compound  symmetry  system  method  remark  result
FeCoPd2 (110)  Pmmm  t_film = 8.7 Å  LDA  doubtful: it includes the strain energy of another functional's geometry  surface energy per unit area 2.1 J m⁻²
D022 tantalum trialuminide  I4/mmm  -  LAK  -  density of states N(E) averaged over approximately EF ± 0.4 eV 0.163 states/eV per atom